First-principles data

According to r2SCAN+SOC, LaScPt2Zn (space group #119) ((001) biaxial strain, ε = +3%) has a cell volume per atom of 21.3 Å^3/atom.

At the MACE-MPA-0 (machine-learned potential) level, Na3In2GaO6 (space group P-31m) (-1% uniaxial strain along [0001]) shows a cell volume per atom of 12.3 Å^3/atom.